Computed values

AlHMe2 adsorbed on hydroxylated α-Al2O3(0001), with 15.3 bridging OH per nm², coverage 0.73 per nm², intact
functional: ωB97M-V//r²SCAN+rVV10
remark: not checked against measurements; counts from the monomer, though the vapour can be largely dimers
E<sub>slab</sub>+ads − E<sub>slab</sub> − E<sub>ads</sub>,free: -1.84 eV

hydroxylated α-cristobalite SiO<sub>2</sub>(101) with 4.9 single silanols per nm², etch step (*O)2SiF2 + H2O(g) → (*O)SiF2(OH) + *OH (H2O breaking the Si-O back bond; once the site has reacted with 1 HF), 1.63 nm² cell
functional: r²SCAN+rVV10
q<sub>TS</sub>(Si) of the reacting atom (Bader): 3.38 e
q<sub>TS</sub>(H) of the reacting atom (Bader): 0.66 e

GaAs (F-43m), recoil event initiated on the arsenic sublattice, bonded to 4 Ga, 144-atom cell at 0 K, kicked along [0.75 0.4 1], 54° from pointing at a bonded neighbour, on a line that passes 1.3 Å from the As atom 3.8 Å ahead, one trajectory after a recoil of 15.7 eV
functional: r²SCAN molecular dynamics
number of surviving As vacancies: 1
number of surviving Ga vacancies: 0.00
residual misplaced atom count (interstitial, shifted or anti-site): 2
number of atoms that replaced another atom of the same element: 0.00
final displacement of the primary knock-on atom: 5.0 Å

gas-phase reaction In(NEt2) → In(NHEt) + C2H4
functional: r²SCAN-D4//PBE0-D3(BJ)
remark: not checked against measurements
heat of reaction at 298 K (ΔH, negative if exothermic): 89.8 kJ/mol

gaseous Co(O2CH), name: (formato)cobalt
functional: PBE0-D3(BJ)//ωB97X-D3(BJ)
remark: not checked against measurements
first vertical ionization energy: 7.75 eV
adiabatic ionization energy: 7.53 eV
vertical first electron affinity: 1.02 eV
adiabatic electron affinity (rearranged anion): 1.32 eV
VDE (rearranged anion): 1.86 eV

Rh(cod)Cp adsorbed on Rh(111) precovered with 5.1 O per nm², 1.57 nm² cell, cod: 1,5-cyclooctadiene
functional: optB88-vdW//rev-vdW-DF2
remark: the same calculation in rev-vdW-DF2 missed its lab check on clean surfaces
formation energy (against Rh(cod)Cp(g)): -1.51 eV
adsorption energy relative to that on the clean surface (positive = destabilized): 0.00 eV

β-Si<sub>3</sub>N<sub>4</sub>, B<sub>Si</sub>–C<sub>Si</sub>, in its lowest form at each charge
functional: r²SCAN
remark: the supercell may bias an open shell's anisotropy; not checked against measurements
algebraically smallest eigenvalue of P<sub>ij</sub>, the elastic dipole tensor, in the 0 charge state (positive if the crystal expands): -31.4 eV
intermediate principal elastic dipole component, charge 0 (sign convention: positive = expansive): -19.9 eV
largest principal value of the elastic dipole tensor in charge state 0 (positive for lattice expansion): -4.2 eV

the reaction SiClI3* → SiI3* + Cl* on Si-terminated PtSi(011) (axes b < a < c)
functional: optB88-vdW//rev-vdW-DF2
remark: the same calculation in rev-vdW-DF2 missed its lab check; a pose with a barely broken bond is lower; the path may rise further; it probably has a faster way to split; only an estimate, as no saddle converged
transition-state energy relative to the adsorbed reactant: 0.07 eV

nitrogen-on-oxygen substitutional defect in amorphous indium-gallium-zinc oxide (In:Ga:Zn molar ratio of 1:2:1), at an O site originally bonded to Ga at 1.95 Å, Ga at 1.98 Å, Zn at 2.03 Å, In at 2.16 Å, Fermi level at the conduction band minimum, against ½N2 and ½O2
functional: HSE06
remark: a learned potential made the glass; not checked against measurements, and a related check on crystals missed; a single hole may be bound too weakly; one site in one model
defect formation energy, q = 0: 4.83 eV

a-InGaZnO<sub>4</sub>, O atom (bonded to 2 In, 1 Ga and 1 Zn; 2.95 Å from the defect) at an O vacancy holding one H (charge +1; as H on metal; the missing O was bonded to 1 In, 1 Ga and 1 Zn; nearest metals Ga at 1.7 Å, Zn at 2.1 Å, In at 2.3 Å, Zn at 2.8 Å and Zn at 3.0 Å)
functional: r²SCAN
remark: not checked against measurements; a learned potential made the glass; without the cell's charged background, about 0.2 eV higher per unit of positive charge; with the core hole its sign may differ
initial-state contribution to the O 1s binding energy shift from the average over O atoms in the defect-free film: 0.00 eV
O 1s binding energy shift without final-state effects, relative to the same atom in the absence of the defect: -0.25 eV

a free-standing (112) film of 8 cation layers cut from tetragonal (P42/nmc) ZrO2, indexed on a 3.6 × 3.6 × 5.2 Å cell, 2×1 cell, bare
functional: r²SCAN+rVV10
remark: not checked against measurements; it may have no barrier to the lower form; only metastable; the k-mesh can miss a band edge
ionization energy averaged over both surfaces: 6.32 eV
mean of the top- and bottom-surface EAs: 2.38 eV
theoretical E<sub>gap</sub> (counting any surface states): 3.9 eV

nitrogen-on-oxygen substitutional defect in amorphous indium-gallium-zinc oxide (In:Ga:Zn molar ratio of 4:1:1), at an O site originally bonded to Ga at 2.07 Å, In at 2.18 Å, In at 2.19 Å, In at 2.20 Å
functional: HISS
remark: a learned potential made the glass; not checked against measurements, and a related check on crystals missed; a single hole may be bound too weakly; one site in one model
effective U of the defect: 0.34 eV

2×1-reconstructed silicon (100) surface with each dimer capped by one OH and one H, every OH at the same end along the row, reaction O-H* + MgCp2 → O-Mg(C5H5)* + CpH (first ligand exchange), 1.18 nm² cell
functional: RPBE//r²SCAN+rVV10
remark: not checked against measurements; a ligand has slipped in that state
pre-reaction adsorption energy (negative = energetically favorable): 0.68 eV

Pd_4 cluster on TiN(111) with NH at 100% of the next-layer N sites, lowest form found, unreacted with the surface
functional: RPBE
remark: the same calculation in r2SCAN+rVV10 missed its lab check; this method wrongly makes the bulk metal magnetic; an idealized termination
formation energy per atom with respect to bulk metal: 1.54 eV

amorphous In-Ga-Zn oxide (In:Ga:Zn = 2:1:3), Zn atom (bonded to 4 O; 3.29 Å from the defect) at interstitial H (charge -1; as H on metal; nearest metals In at 1.8 Å, In at 2.5 Å, In at 2.9 Å, In at 3.2 Å and Zn at 3.3 Å)
functional: LAK on r²SCAN geometries
remark: such values missed their lab check; a learned potential made the glass; usually not the lowest form at this charge
⁶⁷Zn NMR quadrupolar coupling parameter C_Q: -9.1 MHz

Ru(0001) at full monolayer H* coverage on fcc sites, reaction HfCp(NMe2)3 → C11H22HfN3* + H* (by C-H scission; HfCp(NMe2)3 = (cyclopentadienyl)tris(dimethylamido)hafnium), 1.01 nm² cell
functional: r²SCAN+rVV10
remark: not checked against measurements
reaction energy to the adsorbed products relative to the separated reactants (annealed surface): -0.19 eV

gas-phase dissociative electron attachment e⁻ + SnCl4(NCMe) → SnCl3(NCMe) + Cl⁻, NCMe: acetonitrile
functional: r²SCAN-D4//ωB97X-D3(BJ)
remark: not checked against measurements
E<sub>th</sub> (thermochemical, 0 K): -0.20 eV

bare Cu(111) following hydrogen adsorption, 6.1 × 10¹⁴ cm⁻² H added, reaction H(g) → H(surface), 0.66 nm² cell
functional: rev-vdW-DF2//r²SCAN+rVV10
remark: r2SCAN+rVV10 missed its lab check
coverage-averaged reaction energy, 0 → this coverage: -2.64 eV

an isolated pair of neutral Si and Tc atoms, lowest electronic state found, relative to the separate atoms
functional: scalar-relativistic CCSD(T)
remark: not checked against measurements
interatomic potential at 1.1 Å: 63.26 eV
interatomic potential at 1.2 Å: 39.46 eV
interatomic potential at 1.3 Å: 24.07 eV
interatomic potential at 1.4 Å: 14.28 eV
interatomic potential at 1.5 Å: 7.707 eV
interatomic potential at 1.6 Å: 3.300 eV

t-ZrO<sub>2</sub> (space group P42/nmc) co-doped with 3.12% Al and 3.12% Sc on cation sites plus 1.56% compensating V_O per O site, stress-free, one quasi-random Zr30AlScO63 cell
functional: r²SCAN+rVV10
remark: this method missed its lab check
average clamped static dielectric constant: 44.0
lowest principal low-frequency permittivity at constant strain, electronic plus ionic: 20.0
second-largest principal static permittivity at constant strain: 51.4
largest principal static dielectric constant at fixed strain: 60.6

O₂Si-back-bonded Si dangling bond near the SiO<sub>2</sub>/Si(001) interface of model 2, 0.9 Å into the amorphous SiO2 from interface 1, total charge 0, reaction: Si-H + H2O → Si-OH + H2
functional: HISS
remark: one path at one site in one model; the products have a lower arrangement; not checked against measurements
reverse activation energy: 1.59 eV
energy change of the reaction (products minus reactants): 0.10 eV

SiH<sub>3</sub>* + SiH<sub>2</sub>* formation from SiH<sub>3</sub>SiH<sub>2</sub>* on the (210) plane of TiSi with a terminating Si layer (unit cell edges b < c < a)
functional: harmonic transition-state theory on r²SCAN+rVV10//rev-vdW-DF2
remark: the same calculation in rev-vdW-DF2 missed its lab check on barriers
log₁₀ of the forward rate constant k<sub>f</sub> (s⁻¹) at 200 °C: 2.6
log₁₀ of the forward rate constant k<sub>f</sub> (s⁻¹) at 300 °C: 4.4
log₁₀ of the forward rate constant k<sub>f</sub> (s⁻¹) at 400 °C: 5.7
300 °C reverse rate constant per site at unit coverages, log10(k/s⁻¹): 6.9

reaction HCl + Ga(OH)<sub>2</sub>(NHGa(OH)<sub>2</sub>(H<sub>2</sub>O))(H<sub>2</sub>O) → Ga(OH)<sub>2</sub>(NH<sub>2</sub>)(H<sub>2</sub>O) + GaCl(OH)<sub>2</sub>(H<sub>2</sub>O) in water, undissociated molecules at 1 mol/L in pure water, no explicit solvent
functional: ωB97M-V/SMD//B3LYP-D4
remark: checked against only a few measurements
ΔG<sub>rxn</sub> at 25 °C: -77.1 kJ/mol
reaction energy (electronic, no ZPE or thermal corrections): -63.1 kJ/mol

gas-phase dissociative electron attachment e⁻ + AlMe2(Me-amd) → AlMe2 + Me-amd⁻, Me-amd: N,N'-dimethylacetamidinato
functional: ωB97M-V//ωB97X-D3(BJ)
remark: not checked against measurements
E<sub>th</sub> (thermochemical, 0 K): 3.52 eV

antiparallel-stacked PtSe<sub>2</sub> bilayer in the AbC AcB configuration, at +4% biaxial strain, sites lettered from the bottom, anions in capitals
functional: rev-vdW-DF2
remark: not checked against measurements; sensitive to the choice of valence shells
interlayer distance between facing atomic planes: 2.677 Å

adsorbed Al(C<sub>2</sub>H<sub>5</sub>)<sub>2</sub>Cl on Al/Rh-terminated RhAl(110)
functional: detailed balance with unit sticking on r²SCAN+rVV10//rev-vdW-DF2
remark: the same calculation in rev-vdW-DF2 missed its lab check on binding energies
log10(k<sub>d</sub>/s⁻¹) for desorption at 200 °C: -2.5
log10(k<sub>d</sub>/s⁻¹) for desorption at 300 °C: 1.1
log10(k<sub>d</sub>/s⁻¹) for desorption at 400 °C: 3.7

HfO<sub>2</sub>:Mg (Pca2₁, 3.12% cation-site substitution, 1.56% of O sites vacant for charge balance), (001) film at 0% biaxial strain, one quasi-random Hf31MgO63 cell, uniform polarization reversal with the polar and spacer layers swapping roles
functional: r²SCAN
remark: not checked against measurements
transition-state energy for polarization switching, relative to the initial polar state: 48.1 meV per formula unit
energy offset of the reversed-polarization state from the starting state, without dopant migration: 17.2 meV per formula unit
half the switched polarization along c: 49.2 μC/cm2

amorphous TiO<sub>2</sub> surface bearing 4.1 OH groups per nm², reaction O-H* + Mo(PhEt)2 → O-Mo(PhEt)(PhEt·H)* (Mo(PhEt)2 = bis(ethylbenzene)molybdenum), 1.46 nm² cell
functional: rev-vdW-DF2//r²SCAN+rVV10
remark: r2SCAN+rVV10 missed its lab check on barriers; a lower path may exist; a spin crossing wasn't calculated; a structure isn't fully relaxed; an electron probably moves on adsorption; its electronic state is in doubt; one patch of a glass that a learned potential made; the adsorbed molecule is an ion; the path was followed in a higher electronic state
E<sub>a</sub> from the adsorbed state: 1.38 eV

CCC* → C2* + C* on Mo(321)
functional: harmonic transition-state theory on rev-vdW-DF2
remark: this method missed its lab check on barriers
log₁₀ of the forward rate constant k<sub>f</sub> (s⁻¹) at 200 °C: 8.6
log₁₀ of the forward rate constant k<sub>f</sub> (s⁻¹) at 300 °C: 9.4
log₁₀ of the forward rate constant k<sub>f</sub> (s⁻¹) at 400 °C: 10.0
300 °C reverse rate constant per site at unit coverages, log10(k/s⁻¹): 5.1

wurtzite GaN, B<sub>Ga</sub>, charge +1, spin 1/2, about C3v symmetry, nucleus: Ga with 4 N at 1.93 to 1.94 Å, 1.93 Å from the atom with the most spin, mean of 3 alike
functional: HSE06
remark: the isotropic part lacks core polarization
gallium-69 hyperfine parameter along the principal axis of weakest coupling: -96.7 MHz
gallium-69 hyperfine parameter along the principal axis of second-strongest coupling: -97.6 MHz
⁶⁹Ga A-tensor eigenvalue of largest magnitude: -98.9 MHz

TiAl<sub>3</sub> (I4/mmm), vacancy-mediated Ta diffusion, on Al's site, paired with a vacancy of Al
functional: PBEsol on r²SCAN geometries
remark: the same calculation in r2SCAN missed its lab check; a lower, disordered structure isn't counted; an upper bound
activation energy of diffusion at a fixed vacancy concentration: 0.97 eV

amorphous In-Zn oxide (In:Zn = 1:2), In atom (bonded to 5 O and 1 H; to 6 O without the defect; 1.97 Å from the defect) at an O vacancy holding one H (charge -1; as H on metal; the missing O was bonded to 2 In and 2 Zn; nearest metals Zn at 1.9 Å, Zn at 2.0 Å, In at 2.2 Å, In at 2.4 Å and Zn at 3.3 Å)
functional: r²SCAN
remark: such values missed their lab check, which had only other elements; a learned potential made the glass; it may ionize in a larger cell; metals trap two of the electrons, and in HSE06 such forms are almost never as stable as charge +1
indium-115 quadrupolar coupling C_Q: -40 MHz
quadrupole asymmetry parameter η: 0.69